optB88-vdW//rev-vdW-DF2 gives the reaction Ru(C2H5)Cp(CO)2(g) + 16 O3(g) → Ru(s) + 9 CO2(g) + 5 H2(g) + 16 O2(g) (remark: this method missed its lab check, putting depositions too far uphill) a ΔE_elec of reaction of -54.08 eV, a reaction free energy at 200 °C with each gas at 1 bar of -62.89 eV, a reaction free energy at 300 °C with each gas at 1 bar of -64.61 eV and a reaction free energy at 400 °C with each gas at 1 bar of -66.30 eV.
optB88-vdW//rev-vdW-DF2 gives the reaction Rh(acac)(CO)2(g) + 27/4 O2(g) → Rh(s) + 7 CO2(g) + 7/2 H2O(g) (acac: acetylacetonate) (remark: this method missed its lab check, putting depositions too far uphill) a ΔE_elec of reaction of -28.44 eV, a reaction free energy at 200 °C with each gas at 1 bar of -29.80 eV, a reaction free energy at 300 °C with each gas at 1 bar of -30.11 eV and a reaction free energy at 400 °C with each gas at 1 bar of -30.42 eV.
rev-vdW-DF2 predicts that the reaction MoHCp(CO)3(g) + 1/12 (CH3)3CNH2(g) → Mo(s) + 5/3 CH2CHCCH(g) + 1/12 CH3CN(g) + 3/2 CO2(g) (remark: this method missed its lab check, putting depositions too far uphill) has a ΔE_elec of reaction of 3.17 eV, a reaction free energy at 200 °C with each gas at 1 bar of 1.42 eV, a reaction free energy at 300 °C with each gas at 1 bar of 1.07 eV and a reaction free energy at 400 °C with each gas at 1 bar of 0.72 eV.
RPBE//rev-vdW-DF2 predicts that the reaction Ni(iPr-amd)2(g) + 2/3 Si3H8(g) → NiSi2(s) + 2 CH3CH(CH3)NCCH2(g) + 2 CH3CN(g) + C2H2(g) + 20/3 H2(g) (iPr-amd: N,N'-diisopropylacetamidinate) (remark: this method missed its lab check, putting depositions too far uphill) has a ΔE_elec of reaction of 5.44 eV, a reaction free energy at 200 °C with each gas at 1 bar of -2.78 eV, a reaction free energy at 300 °C with each gas at 1 bar of -4.20 eV and a reaction free energy at 400 °C with each gas at 1 bar of -5.63 eV.
optB88-vdW//rev-vdW-DF2 gives the reaction RuCp2(g) + 2.024 Al(CH3)3(g) → RuAl(s) + 1.024 Al(CH3)2Cp(g) + 4/3 CpH(g) + 47/21 CH4(g) (remark: this method missed its lab check, putting depositions too far uphill) a ΔE_elec of reaction of -1.99 eV, a reaction free energy at 200 °C with each gas at 1 bar of -2.66 eV, a reaction free energy at 300 °C with each gas at 1 bar of -2.80 eV and a reaction free energy at 400 °C with each gas at 1 bar of -2.94 eV.
optB88-vdW//rev-vdW-DF2 gives the overall reaction IrF6(g) + 3 CH3CH2I(g) → Ir(s) + 3 C2H2(g) + 6 HF(g) + 3 HI(g) (remark: this method missed its lab check, putting depositions too far uphill) a ΔE_elec of reaction of 4.09 eV, a reaction free energy at 200 °C with each gas at 1 bar of -2.14 eV, a reaction free energy at 300 °C with each gas at 1 bar of -3.27 eV and a reaction free energy at 400 °C with each gas at 1 bar of -4.41 eV.
rev-vdW-DF2 gives the reaction Co(tmeda)Cl2(g) + 4 SiH3Cl(g) → CoSi2(s) + tmeda(g) + 2 SiHCl3(g) + 5 H2(g) (tmeda: tetramethylethylenediamine) (remark: this method missed its lab check, putting depositions too far uphill) a ΔE_elec of reaction of -3.01 eV, a reaction free energy at 200 °C with each gas at 1 bar of -4.56 eV, a reaction free energy at 300 °C with each gas at 1 bar of -4.83 eV and a reaction free energy at 400 °C with each gas at 1 bar of -5.11 eV.
RPBE//rev-vdW-DF2 gives the reaction [NiCl2]2(g) + 8 SiHCl3(g) → Ni2Si(s) + 7 SiCl4(g) + 4 H2(g) (remark: this method missed its lab check, putting depositions too far uphill) a ΔE_elec of reaction of -4.93 eV, a reaction free energy at 200 °C with each gas at 1 bar of -5.08 eV, a reaction free energy at 300 °C with each gas at 1 bar of -5.08 eV and a reaction free energy at 400 °C with each gas at 1 bar of -5.08 eV.
rev-vdW-DF2 gives the reaction Ti(CH3)Cl3(g) + 13/2 [AlH(CH3)2]2(g) → Al3Ti(s) + 7 Al(CH3)3(g) + 3 Al(CH3)2Cl(g) + 13/2 H2(g) (remark: this method missed its lab check, putting depositions too far uphill) a ΔE_elec of reaction of 2.59 eV, a reaction free energy at 200 °C with each gas at 1 bar of -3.94 eV, a reaction free energy at 300 °C with each gas at 1 bar of -5.20 eV and a reaction free energy at 400 °C with each gas at 1 bar of -6.45 eV.